First-principles data

Compound	Symmetry	Case	Functional	Remark	E_f [eV]
monoclinic Hf3TiS2Se6	C2/m, #12	neutral S vacancy defect (Vac_S), 36-atom cell, from the pure elements	r²SCAN+D3(BJ)	-	3.8
Sn2O3	C2/m	neutral O vacancy (site 1 of 3), 30-atom cell, O-rich	HSE06+D3(BJ)	doubtful: it includes the strain energy of another functional's geometry	4.2
monoclinic TiSn3S4Te4	Cm, #8	neutral S on the Sn site (S_Sn) (next to 3 S and 3 Te), 24-atom cell, from the pure elements	DFT (PBEsol)	doubtful: the cell, or its vacuum, may be too small for this result	1.3
SrMgPdZn	R3m	neutral Mg vacancy, 32-atom cell, from the pure elements	DFT (r2SCAN)	-	1.2
monoclinic HfTiN	C2/m, #12	neutral Ti on the Hf site (Ti_Hf), 36-atom cell, from the pure elements	DFT (PBEsol)	-	0.0
tetragonal CuCd6InO8	P-42m, #111	neutral O vacancy defect (Vac_O) (next to 3 Cd and 1 In), 32-atom cell, from the pure elements	DFT (PBEsol)	doubtful: it relaxed to a cell whose proportions differ from the given one's by over 8%	2.9
MnAuCuAl	F-43m	neutral Au-on-Mn antisite, 32-atom cell, from the pure elements	MACE-MPA-0 (machine-learned potential)	-	0.3
Co2CuAl2	I4/mmm	neutral Co-on-Al antisite, 25-atom cell, from the pure elements	TM	doubtful: it includes the strain energy of another functional's geometry	0.8
Li2MgGeTe4	I-4	neutral Cu interstitial, 32-atom cell, from the pure elements	r²SCAN+SOC	doubtful: it includes the strain energy of another functional's geometry	1.1
orthorhombic Si2CGe	Pmc2_1, #26	neutral Si vacancy defect (Vac_Si) (site 2 of 4), 32-atom cell, from the pure elements	hybrid DFT (HSE06)	doubtful: it includes the strain energy of another functional's geometry	2.1
InGa5TeSe5	-	neutral Se vacancy defect (Vac_Se) (site 1 of 5) in a sheet, 36-atom cell, from the pure elements	DFT (PBEsol)	-	2.4
tetragonal IrCu2Al3	P4/mmm, #123	neutral Cu vacancy defect (Vac_Cu), 24-atom cell, from the pure elements	hybrid DFT (HSE06)	doubtful: it includes the strain energy of another functional's geometry	0.1
tetragonal Pt5PbSi	P4/mmm, #123	neutral Pt vacancy defect (Vac_Pt) (11-fold site), 28-atom cell, from the pure elements	TM	doubtful: it includes the strain energy of another functional's geometry	1.6
monoclinic In5Sn2	C2/m, #12	neutral In vacancy defect (Vac_In) (site 1 of 3), 28-atom cell, In-rich	PET-OMat-S (machine-learned potential)	-	0.3
Sr3GeO5	P-43m	neutral O interstitial, 36-atom cell, from the pure elements	PBEsol+D3(BJ)	doubtful: it includes the strain energy of another functional's geometry	-0.5
InGa2P3	R3	neutral In-on-Ga antisite (site 1 of 2), 24-atom cell, from the pure elements	DFT (r2SCAN)	-	0.5
tetragonal LaIr2Ga2	P4/nmm, #129	neutral Ir vacancy defect (Vac_Ir) (4-fold site), 30-atom cell, from the pure elements	DFT (r2SCAN)	-	1.6
hexagonal MnAu2Al	P6_3/mmc, #194	neutral O interstitial (O_i), 32-atom cell, from the pure elements	hybrid DFT (HSE06)	doubtful: it includes the strain energy of another functional's geometry	-2.1
tetragonal Ca4LaSe5	I4/mmm, #139	neutral Se vacancy defect (Vac_Se) (next to 6 Ca), 30-atom cell, from the pure elements	DFT (LDA)	doubtful: it includes the strain energy of another functional's geometry	4.8
trigonal GdH3	-	neutral H vacancy defect (Vac_H) (12-fold site), 24-atom cell, Gd-rich	SOGGA	doubtful: it includes the strain energy of another functional's geometry	0.1
cubic Hf3VC4	Pm-3m, #221	neutral Hf vacancy defect (Va_Hf), 32-atom cell, from the pure elements	DFT (r2SCAN)	-	7.4
AuBe5-type UNi5	-	neutral U on the Ni site (U_Ni) (6-fold site), 24-atom cell, Ni-rich	DFT (PBEsol)	-	3.3
monoclinic Ti5Nb3C4	Cm, #8	neutral Ti vacancy defect (Vac_Ti) (site 1 of 4), 24-atom cell, from the pure elements	DFT (PBEsol)	-	4.7
monoclinic ZrTiGe2O8	Cm, #8	neutral O vacancy defect (Vac_O) (site 8 of 8), 36-atom cell, from the pure elements	SevenNet-l3i5+D3(BJ) (machine-learned potential)	-	5.0
hexagonal Zr6MnSn2	P-62m, #189	neutral Zr on the Sn site (Zr_Sn), 27-atom cell, from the pure elements	r²SCAN+SOC	doubtful: it includes the strain energy of another functional's geometry	1.9
trigonal In4Ga2Se5S	P3m1, #156	neutral S on the Se site (S_Se) (site 2 of 5), 36-atom cell, from the pure elements	HSE06+D3(BJ)	doubtful: it includes the strain energy of another functional's geometry	-0.2
tetragonal ordered In0.75Al0.25P	I-42m, #121	neutral In vacancy defect (Vac_In) (site 2 of 2), 32-atom cell, from the pure elements	DFT (PBEsol)	-	4.2
trigonal BaOsFeO6	P312, #149	neutral O vacancy defect (Vac_O), 27-atom cell, from the pure elements	r²SCAN+rVV10	doubtful: it includes the strain energy of another functional's geometry	2.5
trigonal Nb3MoCo8	P3m1, #156	neutral N interstitial (N_i), 36-atom cell, from the pure elements	SOGGA	doubtful: it includes the strain energy of another functional's geometry	-0.9
Mg3Pd	P63cm	neutral Mg vacancy (site 2 of 4), 24-atom cell, Pd-rich	MACE-MPA-0 (machine-learned potential)	-	0.3
tetragonal Pt3Cu2Al3	P4mm, #99	neutral Cu vacancy defect (Vac_Cu) (next to 4 Al and 8 Pt), 32-atom cell, from the pure elements	hybrid DFT (HSE06)	doubtful: it includes the strain energy of another functional's geometry	0.8
trigonal ZrPtSe2Te2	P3m1, #156	neutral Zr vacancy defect (Vac_Zr) (next to 3 Se and 3 Te), 36-atom cell, from the pure elements	r²SCAN+rVV10	-	5.4